Calculated properties

We ran DFT-PBE on FeCoB(1 1 0) in No. 69 (5.4 Å film) and found that its E_surf is 2.6 J/m^2. When ScNi2Si2 in No. 139 is calculated with DFT (r2SCAN) (remark: doubtful: the average over energy may be far from the value at the Fermi level itself, and can even change the other way), the density of states N(E) averaged over approximately E_F ± 0.4 eV is 0.608 states/eV per atom. When Hg5Se2Te3(11-20) in No. 160 (6.9 Å film) is calculated with DFT-PBE, the theoretical minimum direct energy gap is 0.673 eV. When V substituting for Mo (site 1 of 2) in WMoSi4 in P2 (1 in 6) is calculated with DFT-PBEsol, the a is 6.551 Å, the lattice constant b is 4.583 Å, the c-axis lattice parameter is 7.945 Å, the average distance from the dopant site to its 10 nearest neighbors is 2.577 Å and the per-atom volume change ΔV/V_0 is -0.458 %. Experimentally, Cu (Fm-3m) has a mean surface energy of 1.72 J/m² (polycrystal). When fcc copper(1 1 1) (8.3 Å film) is calculated with PW91 (remark: doubtful: it includes the strain energy of another functional's geometry), the E_surf is 1.3 J/m^2. We ran DFT-PBE on a neutral Mn vacancy in NbMn2Al in Fm-3m (32-atom cell) and found that its density of states N(E) averaged over approximately E_F ± 0.4 eV is 0.735 states/eV per atom, its spin polarisation in the vicinity of the Fermi level is -69.87 %, its total spin magnetic moment of the cell is 16.95 μ_B and its maximum site-projected spin moment is 1.919 μ_B. When Mo on the W site in Ta3WN4 in No. 187 (1 in 4) is calculated with PET-MAD-S 1.6 (machine-learned potential), the substitution energy is -0.5 eV. We ran r2SCAN+rVV10 on Te on the Se site in PbSe (lead selenide) in No. 63 (1 in 12) (remark: doubtful: it includes the strain energy of another functional's geometry) and found that its substitution energy is 0.5 eV.